r²SCAN predicts that Heusler Ru2MnSi has a vibrational free energy F_vib at T = 50 K of 43 meV atom⁻¹, a vibrational free energy F_vib at T = 100 K of 41 meV atom⁻¹, a vibrational free energy F_vib at T = 200 K of 30 meV atom⁻¹, a vibrational free energy F_vib at T = 298 K of 8 meV atom⁻¹, a vibrational free energy F_vib at T = 600 K of -98 meV atom⁻¹ and a vibrational free energy F_vib at T = 1000 K of -298 meV atom⁻¹. r2SCAN+rVV10 predicts that ZrSnSeS3 [Pmn2_1] has a vibrational free energy F_vib at T = 50 K of 33 meV atom⁻¹, a vibrational free energy F_vib at T = 100 K of 29 meV atom⁻¹, a vibrational free energy F_vib at T = 200 K of 10 meV atom⁻¹, a vibrational free energy F_vib at T = 298 K of -19 meV atom⁻¹, a vibrational free energy F_vib at T = 600 K of -152 meV atom⁻¹ and a vibrational free energy F_vib at T = 1000 K of -387 meV atom⁻¹.